{"formula": "two-atom system of uncharged Co and Lu in free space", "case": "lowest-lying state found, unrestricted orbitals", "xc": "scalar-relativistic r2SCAN", "net number of unpaired spins (1.6 Å apart)": 0.00, "net number of unpaired spins (1.8 Å apart)": 0.00, "net number of unpaired spins (2 Å apart)": 2}
{"formula": "two-atom system of uncharged Se and Re in free space", "case": "lowest-lying state found, unrestricted orbitals", "xc": "scalar-relativistic r2SCAN", "net number of unpaired spins (0.8 Å apart)": 1, "net number of unpaired spins (0.9 Å apart)": 1, "net number of unpaired spins (1 Å apart)": 1, "net number of unpaired spins (1.1 Å apart)": 1, "net number of unpaired spins (1.2 Å apart)": 1, "net number of unpaired spins (1.3 Å apart)": 1}
{"formula": "an isolated pair of neutral Ru and Lu atoms", "case": "lowest electronic state found, spin-unrestricted", "xc": "scalar-relativistic r2SCAN", "net number of unpaired spins (1.4 Å apart)": 1, "net number of unpaired spins (1.5 Å apart)": 1, "net number of unpaired spins (1.6 Å apart)": 1, "net number of unpaired spins (1.8 Å apart)": 1, "net number of unpaired spins (2 Å apart)": 1}
{"formula": "two-atom system of uncharged Fe and Mo in free space", "case": "lowest-lying state found, unrestricted orbitals", "xc": "scalar-relativistic ωB97M-V", "remark": "unlike r2SCAN's", "net number of unpaired spins (1.1 Å apart)": 2}
{"formula": "an isolated pair of neutral Ru and Rh atoms", "case": "lowest electronic state found, spin-unrestricted", "xc": "scalar-relativistic r2SCAN", "remark": "spin-contaminated, so the true ground state's may differ", "net number of unpaired spins (0.7 Å apart)": 3, "net number of unpaired spins (1 Å apart)": 1}
{"formula": "two-atom system of uncharged Be and Ca in free space", "case": "lowest-lying state found, unrestricted orbitals", "xc": "scalar-relativistic MP2", "remark": "less sure, as one determinant describes the pair poorly; unlike r2SCAN's", "net number of unpaired spins (2.6 Å apart)": 0.00}
{"formula": "two-atom system of uncharged Ni and Br in free space", "case": "lowest-lying state found, unrestricted orbitals", "xc": "scalar-relativistic r2SCAN", "net number of unpaired spins (1.2 Å apart)": 1, "net number of unpaired spins (1.3 Å apart)": 1, "net number of unpaired spins (1.4 Å apart)": 1, "net number of unpaired spins (1.5 Å apart)": 1, "net number of unpaired spins (1.6 Å apart)": 1, "net number of unpaired spins (1.8 Å apart)": 1}
{"formula": "an isolated pair of neutral Na and Tl atoms", "case": "lowest electronic state found, spin-unrestricted", "xc": "scalar-relativistic MP2", "remark": "unlike r2SCAN's", "net number of unpaired spins (0.5 Å apart)": 0.00, "net number of unpaired spins (1 Å apart)": 4, "net number of unpaired spins (2.6 Å apart)": 0.00, "net number of unpaired spins (2.8 Å apart)": 0.00}
{"formula": "an isolated pair of neutral Cr and Xe atoms", "case": "lowest electronic state found, spin-unrestricted", "xc": "scalar-relativistic r2SCAN", "net number of unpaired spins (0.7 Å apart)": 0.00, "net number of unpaired spins (0.8 Å apart)": 0.00, "net number of unpaired spins (0.9 Å apart)": 0.00, "net number of unpaired spins (1 Å apart)": 2, "net number of unpaired spins (1.1 Å apart)": 2, "net number of unpaired spins (1.2 Å apart)": 4}
{"formula": "an isolated pair of neutral Al and Sn atoms", "case": "lowest electronic state found, spin-unrestricted", "xc": "scalar-relativistic r2SCAN", "net number of unpaired spins (2 Å apart)": 1, "net number of unpaired spins (2.2 Å apart)": 3, "net number of unpaired spins (2.4 Å apart)": 3}
{"formula": "an isolated pair of neutral Mn and La atoms", "case": "lowest electronic state found, spin-unrestricted", "xc": "scalar-relativistic r2SCAN", "net number of unpaired spins (0.3 Å apart)": 2, "net number of unpaired spins (0.35 Å apart)": 2, "net number of unpaired spins (0.5 Å apart)": 2, "net number of unpaired spins (0.6 Å apart)": 2, "net number of unpaired spins (0.7 Å apart)": 0.00, "net number of unpaired spins (0.8 Å apart)": 0.00}
{"formula": "two-atom system of uncharged Lu and Tl in free space", "case": "lowest-lying state found, unrestricted orbitals", "xc": "scalar-relativistic MP2", "remark": "unlike r2SCAN's", "net number of unpaired spins (0.9 Å apart)": 0.00, "net number of unpaired spins (1.4 Å apart)": 2, "net number of unpaired spins (1.5 Å apart)": 2}
{"formula": "two-atom system of uncharged Cr and Cs in free space", "case": "lowest-lying state found, unrestricted orbitals", "xc": "scalar-relativistic r2SCAN", "net number of unpaired spins (2.4 Å apart)": 5, "net number of unpaired spins (2.6 Å apart)": 5, "net number of unpaired spins (2.8 Å apart)": 5, "net number of unpaired spins (3 Å apart)": 5}
{"formula": "an isolated pair of neutral Kr and Re atoms", "case": "lowest electronic state found, spin-unrestricted", "xc": "scalar-relativistic LDA", "remark": "unlike r2SCAN's", "net number of unpaired spins (2 Å apart)": 3}
{"formula": "two-atom system of uncharged Ti and Bi in free space", "case": "lowest-lying state found, unrestricted orbitals", "xc": "scalar-relativistic CCSD(T)", "remark": "unlike r2SCAN's", "net number of unpaired spins (2 Å apart)": 1}
{"formula": "two-atom system of uncharged Ne and Pd in free space", "case": "lowest-lying state found, unrestricted orbitals", "xc": "scalar-relativistic r2SCAN", "net number of unpaired spins (0.5 Å apart)": 0.00, "net number of unpaired spins (0.7 Å apart)": 0.00, "net number of unpaired spins (0.8 Å apart)": 0.00, "net number of unpaired spins (0.9 Å apart)": 0.00, "net number of unpaired spins (1 Å apart)": 0.00, "net number of unpaired spins (1.1 Å apart)": 0.00}
{"formula": "two-atom system of uncharged Te and Hf in free space", "case": "lowest-lying state found, unrestricted orbitals", "xc": "scalar-relativistic PBE0", "remark": "unlike r2SCAN's", "net number of unpaired spins (0.4 Å apart)": 2}
{"formula": "two-atom system of uncharged Tc and Cs in free space", "case": "lowest-lying state found, unrestricted orbitals", "xc": "scalar-relativistic ωB97M-V", "remark": "unlike r2SCAN's", "net number of unpaired spins (0.5 Å apart)": 2, "net number of unpaired spins (1.8 Å apart)": 2, "net number of unpaired spins (2 Å apart)": 2, "net number of unpaired spins (2.4 Å apart)": 2}
{"formula": "two-atom system of uncharged Mo and Rh in free space", "case": "lowest-lying state found, unrestricted orbitals", "xc": "scalar-relativistic Hartree-Fock", "remark": "unlike r2SCAN's", "net number of unpaired spins (0.4 Å apart)": 3, "net number of unpaired spins (0.45 Å apart)": 3, "net number of unpaired spins (0.7 Å apart)": 5}
{"formula": "two-atom system of uncharged Ca and Tl in free space", "case": "lowest-lying state found, unrestricted orbitals", "xc": "scalar-relativistic LDA", "remark": "unlike r2SCAN's", "net number of unpaired spins (0.5 Å apart)": 1, "net number of unpaired spins (1.4 Å apart)": 1, "net number of unpaired spins (2.6 Å apart)": 1}
{"formula": "isolated Bi⁰–Bi⁰ atom pair", "case": "lowest-lying state found, unrestricted orbitals", "xc": "scalar-relativistic Hartree-Fock", "remark": "unlike r2SCAN's", "net number of unpaired spins (0.7 Å apart)": 4}
{"formula": "two-atom system of uncharged Al and Mo in free space", "case": "lowest-lying state found, unrestricted orbitals", "xc": "scalar-relativistic r2SCAN", "remark": "spin-contaminated, so the true ground state's may differ", "net number of unpaired spins (0.7 Å apart)": 1, "net number of unpaired spins (2.2 Å apart)": 5, "net number of unpaired spins (2.4 Å apart)": 5}
{"formula": "two-atom system of uncharged Br and Pb in free space", "case": "lowest-lying state found, unrestricted orbitals", "xc": "scalar-relativistic ωB97M-V", "remark": "unlike r2SCAN's", "net number of unpaired spins (0.7 Å apart)": 1}
{"formula": "two-atom system of uncharged Ga and I in free space", "case": "lowest-lying state found, unrestricted orbitals", "xc": "scalar-relativistic Hartree-Fock", "remark": "unlike r2SCAN's", "net number of unpaired spins (0.6 Å apart)": 2}
{"formula": "two-atom system of uncharged O and Lu in free space", "case": "lowest-lying state found, unrestricted orbitals", "xc": "scalar-relativistic LDA", "remark": "unlike r2SCAN's", "net number of unpaired spins (0.6 Å apart)": 1}
{"formula": "two-atom system of uncharged H and Ag in free space", "case": "lowest-lying state found, unrestricted orbitals", "xc": "scalar-relativistic r2SCAN", "net number of unpaired spins (0.25 Å apart)": 0.00, "net number of unpaired spins (0.3 Å apart)": 0.00, "net number of unpaired spins (0.35 Å apart)": 0.00, "net number of unpaired spins (0.4 Å apart)": 0.00, "net number of unpaired spins (0.45 Å apart)": 0.00, "net number of unpaired spins (0.5 Å apart)": 0.00}
{"formula": "two-atom system of uncharged Re and Bi in free space", "case": "lowest-lying state found, unrestricted orbitals", "xc": "scalar-relativistic MP2", "remark": "less sure, as one determinant describes the pair poorly; unlike r2SCAN's", "net number of unpaired spins (0.45 Å apart)": 2}
{"formula": "two-atom system of uncharged Ga and Mo in free space", "case": "lowest-lying state found, unrestricted orbitals", "xc": "scalar-relativistic r2SCAN", "net number of unpaired spins (1.3 Å apart)": 3, "net number of unpaired spins (1.4 Å apart)": 3, "net number of unpaired spins (1.5 Å apart)": 3, "net number of unpaired spins (1.6 Å apart)": 3, "net number of unpaired spins (1.8 Å apart)": 3, "net number of unpaired spins (2 Å apart)": 5}
{"formula": "two-atom system of uncharged Tc and Sb in free space", "case": "lowest-lying state found, unrestricted orbitals", "xc": "scalar-relativistic PBE0", "remark": "unlike r2SCAN's", "net number of unpaired spins (1.2 Å apart)": 0.00}
{"formula": "an isolated pair of neutral O and Ca atoms", "case": "lowest electronic state found, spin-unrestricted", "xc": "scalar-relativistic MP2", "remark": "unlike r2SCAN's", "net number of unpaired spins (0.125 Å apart)": 2, "net number of unpaired spins (0.15 Å apart)": 2, "net number of unpaired spins (0.2 Å apart)": 2, "net number of unpaired spins (0.25 Å apart)": 2, "net number of unpaired spins (0.3 Å apart)": 2, "net number of unpaired spins (0.35 Å apart)": 2}
{"formula": "two-atom system of uncharged H and Rb in free space", "case": "lowest-lying state found, unrestricted orbitals", "xc": "scalar-relativistic r2SCAN", "remark": "spin-contaminated, so the true ground state's may differ", "net number of unpaired spins (1 Å apart)": 0.00}
{"formula": "two-atom system of uncharged Mg and Rh in free space", "case": "lowest-lying state found, unrestricted orbitals", "xc": "scalar-relativistic MP2", "remark": "unlike r2SCAN's", "net number of unpaired spins (0.6 Å apart)": 3}